First-principles data

At the transition-state theory on optB88-vdW//r²SCAN+rVV10 level, the reaction [C5H7O2]* + HfCl4 → Cl* + [C5H7O2]HfCl3* at a full inhibitor layer of acetylacetone (enol) (bound by Hacac + OH* → C5H7O2* + H2O; 3.6 per nm²) on amorphous Al2O3 with 7.2 OH per nm² (1.11 nm² cell, gas at 10 Pa) (remark: not checked against measurements; a product has no bond to the surface, and might desorb; an unconfirmed saddle; one patch of a glass that a learned potential made; the slab has a lower form; with estimated vibrations) shows a log10 of the reverse rate constant in s⁻¹ (250 °C) of -3.1. According to transition-state theory on r²SCAN+rVV10, the reaction Ru(C6H6)(chd) → Ru(chd)* + C6H6* (Ru(C6H6)(chd) = (benzene)(1,3-cyclohexadiene)ruthenium) at a full inhibitor layer of acetylacetone (enol) (bound by Hacac → C5H7O2* + ½ H2; 3.4 per nm²), less one molecule per cell, on clean (100)-oriented TiN surface (A = 1.78 nm², P = 10 Pa) (remark: not checked against measurements; from a constrained structure, not a true saddle; with estimated vibrations) has a log10 of the reverse rate constant in s⁻¹ (250 °C) of 6.5. At the transition-state theory on rev-vdW-DF2//r²SCAN+rVV10 level, the reaction C2H5O* + H2O → EtOH + OH* at a full inhibitor layer of ethanol (bound by EtOH → C2H5O* + ½ H2; 5.9 per nm²) on clean Mo(110) (A = 1.54 nm², P = 10 Pa) (remark: r2SCAN+rVV10 missed its lab check on layers' densities and losses; a barrierless path may exist; the reference surface relaxed to a lower form) shows a log10 of the reverse rate constant in s⁻¹ (250 °C) of 12.8 and a log10 of the reaction probability per collision (250 °C) of -1.3. According to transition-state theory on optB88-vdW//r²SCAN+rVV10, the reaction N-H* + MoCl5 → N-MoCl4* + HCl at a full inhibitor layer of 2,2,6,6-tetramethyl-3,5-heptanedione (enol) (bound by Hthd + NH2* → C11H19O2* + NH3; 1.7 per nm²) on amorphous Si3N4, surface groups: 4.3 NH2/nm² + 4.3 NH/nm² (A = 1.16 nm², P = 10 Pa) (remark: not checked against measurements; a higher saddle may lie on the way; from a constrained structure, not a true saddle; its edge-sharing tetrahedra may be unusually reactive; one patch of a glass that a learned potential made; the by-product is still bonded; the slab has a lower form; with estimated vibrations) has a log10 of the reverse rate constant in s⁻¹ (400 °C) of 11.2. According to transition-state theory on optB88-vdW//r²SCAN+rVV10, the reaction W(CO)6 → W(CO)5* + CO* on bare W(110) (1.13 nm² cell, gas at 10 Pa) (remark: r2SCAN+rVV10 missed its lab check on sticking probabilities; a lower path may exist; other bonds change too) has a log10 of the reverse rate constant in s⁻¹ (250 °C) of 5.8 and a log10 of the reaction probability per collision (250 °C) of 0.0. At the transition-state theory on r²SCAN+rVV10 level, the reaction [C5H7O2]* + HfCp2Me2 → Me* + [C5H7O2]Hf(C5H5)2Me* (HfCp2Me2 = bis(cyclopentadienyl)dimethylhafnium) at a full inhibitor layer of acetylacetone (enol) (bound by Hacac + OH* → C5H7O2* + H2O; 3.3 per nm²), less one molecule per cell, on non-crystalline HfO2 with 6.7 surface OH groups per square nanometer (A = 1.19 nm², P = 10 Pa) (remark: not checked against measurements; a product has no bond to the surface, and might desorb; an unconfirmed saddle; one patch of a glass that a learned potential made; with estimated vibrations) shows a log10 of the reverse rate constant in s⁻¹ (250 °C) of 5.4. At the transition-state theory on rev-vdW-DF2//r²SCAN+rVV10 level, the reaction Ru(tmm)(CO)3 → Ru(tmm)(CO)2* + CO* (Ru(tmm)(CO)3 = tricarbonyl(trimethylenemethane)ruthenium) at a full inhibitor layer of trimethoxy(propyl)silane (bound by Si(nPr)(OMe)3 → SiC6H15O3* + ½ H2; 1.9 per nm²), less one molecule per cell, on bare Ru(0001) (1.57 nm² cell, gas at 10 Pa) (remark: not checked against measurements; other bonds change too; with estimated vibrations) shows a log10 of the reverse rate constant in s⁻¹ (250 °C) of 11.6 and a log10 of the reaction probability per collision (250 °C) of 0.0. According to transition-state theory on optB88-vdW//r²SCAN+rVV10, the reaction RuO4 → RuO3* + O* at a full inhibitor layer of butanethiol (bound by BuSH → C4H9S* + ½ H2; 6.1 per nm²) on clean Cu(111) (A = 1.48 nm², P = 10 Pa) (remark: not checked against measurements; from a constrained structure, not a true saddle; includes a rearrangement of the surface; the inhibitors move aside, over an unknown barrier; the top may be a constrained point on the way into the layer; with estimated vibrations) has a log10 of the reverse rate constant in s⁻¹ (250 °C) of -5.8 and a log10 of the reaction probability per collision (250 °C) of -8.9. According to transition-state theory on optB88-vdW//r²SCAN+rVV10, the reaction O-H* + SiH3Cl → O-SiH3* + HCl on amorphous SiO2 with 4.1 OH per nm² (1.45 nm² cell, gas at 10 Pa) (remark: r2SCAN+rVV10 missed its lab check on sticking probabilities; one patch of a glass that a learned potential made; the reference surface relaxed to a lower form; the slab has a lower form) has a log10 of the reverse rate constant in s⁻¹ (250 °C) of 1.7 and a log10 of the reaction probability per collision (250 °C) of -8.9.